{"formula": "N_Si in tetragonal MoSi2(110) (Mo/Si termination, site depth 4.5 Å)", "case": "relaxed N position: off-site", "xc": "rev-vdW-DF2", "remark": "this method missed its lab check on pure metals", "substitution energy (N taken from gaseous NH3 minus 3/2 H2, Si returned to solid Si) [eV]": 3.82}
{"formula": "Al substituting for one Ru atom 3.9 Å beneath the stepped Ru(10-15) surface", "xc": "RPBE on rescaled rev-vdW-DF2 geometries", "remark": "the same calculation in rev-vdW-DF2 missed its lab check on pure metals", "substitution energy (Al taken from solid Al, Ru returned to solid Ru) [eV]": -0.78}
{"formula": "Al/Ru-terminated RuAl(110) with one Ru atom 2.1 Å below the surface replaced by Ti", "xc": "rev-vdW-DF2", "remark": "this method missed its lab check on pure metals", "substitution energy (Ti taken from solid Ti, Ru returned to solid Ru) [eV]": -1.09, "segregation energy (from the like site 4.2 Å deep, negative if this site is favored) [eV]": -1.03}
{"formula": "W in place of one Mo atom 1.4 Å below the Mo(100) surface", "xc": "RPBE on rescaled rev-vdW-DF2 geometries", "remark": "the same calculation in rev-vdW-DF2 missed its lab check on pure metals", "substitution energy (W taken from solid W, Mo returned to solid Mo) [eV]": 0.03, "segregation energy (from the like site 4.6 Å deep, negative if this site is favored) [eV]": 0.01}
{"formula": "δ-Ni2Si(100) slab in which one Si atom 3.1 Å below the Ni-terminated surface is replaced by B", "case": "b < a < c setting", "xc": "r2SCAN+rVV10 on rescaled rev-vdW-DF2 geometries", "remark": "the same calculation in rev-vdW-DF2 missed its lab check on pure metals; the clean slab may be magnetic", "substitution energy (B taken from gaseous BH3 minus 3/2 H2, Si returned to solid Si) [eV]": 0.35}
{"formula": "Al-terminated θ-CuAl2(001) surface with one Al atom at 4.7 Å depth replaced by Mo", "xc": "rev-vdW-DF2", "remark": "this method missed its lab check on pure metals", "substitution energy (Mo taken from solid Mo, Al returned to solid Al) [eV]": 0.73}
{"formula": "TiAl(110) (γ phase, Al termination) with Pt on one top-plane Al site", "case": "indexed on the four-atom unit cell", "xc": "BEEF-vdW on rescaled rev-vdW-DF2 geometries", "remark": "the same calculation in rev-vdW-DF2 missed its lab check on pure metals", "substitution energy (Pt taken from solid Pt, Al returned to solid Al) [eV]": -1.15, "segregation energy (from the like site 5.5 Å deep, negative if this site is favored) [eV]": -0.10}
{"formula": "Si-terminated C54-TiSi2(111) with one Ti atom 1.8 Å below the surface replaced by Mg", "case": "indices refer to a cell with a < b < c", "xc": "RPBE on rescaled rev-vdW-DF2 geometries", "remark": "the same calculation in rev-vdW-DF2 missed its lab check on pure metals; the clean surface is partly reconstructed", "substitution energy (Mg taken from solid Mg, Ti returned to solid Ti) [eV]": 1.88, "segregation energy (from the like site 4.7 Å deep, negative if this site is favored) [eV]": -0.85}